Simulation summary

r2SCAN meta-GGA gives tetragonal intermetallic IrNiCu (I4mm) (on the lattice of CoNiCu) a lowest ω<sub>opt</sub>(Γ) (< 0 if imaginary) of 158.6 cm⁻¹.

r2SCAN+D3(BJ) gives orthorhombic Al<sub>5</sub>As<sub>4</sub>Sb (Imm2) a conduction-band effective mass of 0.32 mₑ.

HSE06 hybrid DFT predicts that tetragonal Sc<sub>2</sub>VPO<sub>8</sub> (I-4m2) (remark: doubtful: it includes the strain energy of another functional's geometry) has an energy relative to the composition-weighted average of ScVO<sub>4</sub> and ScPO<sub>4</sub> in their I41/amd forms of 7.400 meV per atom.

r2SCAN meta-GGA predicts that V2GaC (P63/mmc) (+3.6% uniaxial strain along [11-20]) has a cell volume per atom of 12.0 Å³ per atom.

DFT (PBEsol) gives HfSc3Ir2 (Fmm2) (on the lattice of HfSc3Co2) (remark: without LO-TO splitting) an ω<sub>max</sub>(Γ) of 284 cm⁻¹.

r2SCAN meta-GGA gives monoclinic YIn<sub>2</sub>BiSeS<sub>3</sub> (Pm) a hole effective mass m<sub>h</sub>* harmonically averaged over directions of 0.492 mₑ.

r2SCAN meta-GGA predicts that Sr2CuO3 (Immm) (-1% uniaxial strain along [001]) has a longest center-to-vertex distance in the Cu coordination polyhedron of 1.972 Å and a mean lateral strain ε<sub>lat</sub> of 0.303 %.

r2SCAN+rVV10 gives ScCo2Pb (Fm-3m) a magnetization M of 0.35 μB per atom.

Stillinger-Weber (force field) gives tetragonal Zn<sub>5</sub>SeTe<sub>4</sub> (I-4m2) a cell volume per atom of 27.2 Å³ per atom.

HSE06 hybrid DFT gives monoclinic lanthanum silver oxide La<sub>2</sub>Ag<sub>2</sub>O<sub>5</sub> (C2/m) a calculated band gap E<sub>g</sub> of 0.00 eV.

r2SCAN meta-GGA gives Cd3Hg3S2Se4 (P3m1) a lowest ω<sub>opt</sub>(Γ) (< 0 if imaginary) of 17.22 cm⁻¹, a mean κ<sub>lat</sub> (T = 300 K) of 0.784 W/mK, a 300 K lattice thermal conductivity (LTC) transverse to the c axis of 0.961 W/mK and an orientation-averaged phonon thermal conductivity at room temperature for isotopically pure material of 0.791 W/mK.

PET-MAD-S 1.6 (machine-learned potential) gives CsRbH2I4 (I422) a bulk modulus K of 9 GPa.

PET-OMat-S (machine-learned potential) gives orthorhombic intermetallic W<sub>2</sub>RuNi (Pmm2) (-1% uniaxial strain along [001]) a lowest ω<sub>opt</sub>(Γ) (< 0 if imaginary) of 49.02 cm⁻¹.

r2SCAN meta-GGA gives orthorhombic ruthenium carbide RuC<sub>2</sub> (Immm) a cell volume per atom of 9.3 Å³ per atom.

HISS gives Ag4Sn2S2TeSe3 (P1) a calculated band gap E<sub>g</sub> of 1.28 eV.

r2SCAN meta-GGA gives monoclinic intermetallic NbCu (P2/m) a lattice parameter a of 4.833 Å, a lattice constant b of 2.719 Å, a c-axis lattice parameter of 6.920 Å, a ρ of 8.783 g/cc, a mean nearest-neighbour distance of 2.706 Å and a lattice parameter β (conventional cell) of 102.7 degrees.

r2SCAN+D3(BJ) predicts that trigonal HfSnSe<sub>2</sub>Te<sub>2</sub> (P-3m1) has a lattice parameter a of 3.890 Å, a c-axis lattice parameter of 12.97 Å, a ρ of 6.936 g/cc, a mean nearest-neighbour distance of 2.800 Å, a shortest Hf–neighbor distance in the first coordination shell of 2.868 Å and a longest center-to-vertex distance in the Hf coordination polyhedron of 2.868 Å.

r2SCAN+rVV10 gives rhombohedral tin sulfide Sn<sub>3</sub>S (R-3c) (remark: doubtful: it includes the strain energy of another functional's geometry) a heat of formation of 0.03 eV atom⁻¹.

HSE06 hybrid DFT gives CoPb2I6 (C2/m) a maximum atom-resolved spin moment of 2.685 Bohr magnetons.

GFN1-xTB (tight binding) gives tetragonal SnSi<sub>4</sub>C<sub>5</sub> (I-4m2) a lowest ω<sub>opt</sub>(Γ) (< 0 if imaginary) of 119.6 cm⁻¹.

optB86b-vdW gives monoclinic RbCsAg<sub>3</sub>AuSb<sub>2</sub> (Cm) (remark: doubtful) a conduction-band effective mass of 0.30 mₑ.

r2SCAN meta-GGA gives trigonal Ti<sub>2</sub>CN<sub>4</sub> (P-3m1) (remark: without LO-TO splitting) an ω<sub>max</sub>(Γ) of 2130 cm⁻¹.

r2SCAN meta-GGA predicts that monoclinic lithium hydrogen selenide (Cc) has a cell volume per atom of 18.2 Å³ per atom.

evGW0@r2SCAN gives GaAs (P42/mnm) (+3.6% biaxial strain in the (001) plane) a calculated band gap E<sub>g</sub> of 0.88 eV. Measurements on unstrained GaAs (cubic, F-43m) find a band gap of 1.42 eV (direct).

optB88-vdW gives orthorhombic potassium zinc gold selenide KZnAuSe<sub>2</sub> (Cmme) a cell volume per atom of 26.6 Å³ per atom.

DFT (PBEsol) predicts that InYAl (P63/mmc) has a cell volume per atom of 22.3 Å³ per atom.

DFT (PBEsol) gives rhombohedral lead cadmium selenide Pb<sub>4</sub>CdSe<sub>5</sub> (R-3m) a stiffness matrix element C33 of 79.59 GPa, a stiffness matrix element C44 of 33.70 GPa, a Poisson's ratio (Voigt–Reuss–Hill average) of 0.312, an aggregate compressional wave velocity V<sub>P</sub> of 3.305 km/s, a shear sound speed (polycrystalline) of 1.726 km/s and a Debye temperature derived from elastic moduli of 191.5 K.

DFT (PBEsol) gives MgZn4S5 (I-4m2) a conduction-band effective mass of 0.18 mₑ.

PBEsol+D3(BJ) gives orthorhombic sodium lithium iodide Na<sub>4</sub>LiI<sub>5</sub> (Immm) (remark: doubtful: it includes the strain energy of another functional's geometry) a heat of formation of -1.55 eV atom⁻¹.

r2SCAN meta-GGA predicts that rhombohedral calcium cyanamide (R-3m) has a bulk modulus K of 76 GPa.

r2SCAN meta-GGA gives monoclinic Li<sub>2</sub>YScSeS<sub>3</sub> (Pm) a lowest ω<sub>opt</sub>(Γ) (< 0 if imaginary) of 84.60 cm⁻¹, a one-third of the trace of the high-frequency dielectric tensor of 5.949 and a n<sub>∞</sub> (orientational average) of 2.439.

MACE-MPA-0 (machine-learned potential) gives orthorhombic Mg<sub>2</sub>Ni<sub>4</sub>AsP<sub>3</sub> (Amm2) (+1.8% shear strain between [100] and [001]) a lowest ω<sub>opt</sub>(Γ) (< 0 if imaginary) of 36.89 cm⁻¹.